| formula | case | method | remark | activation energy Ea [eV] | E_rxn, adsorbed final state [eV] | reaction energy to the separated products [eV] | desorption energy of the gaseous by-product [eV] |
|---|---|---|---|---|---|---|---|
| non-crystalline HfO2 with 6.7 surface OH groups per square nanometer | reaction C3H9OSi* + H* → C3H10OSi at a full inhibitor layer of methoxytrimethylsilane (bound by SiMe3(OMe) + H* → SiC3H9* + CH4O; 2.5 per nm²), surface cell area 1.19 nm² | optB88-vdW//r2SCAN+rVV10 | r2SCAN+rVV10 missed its lab check on layers' densities and losses; one patch of a glass that a learned potential made | 0.74 | 0.72 | 2.25 | 1.53 |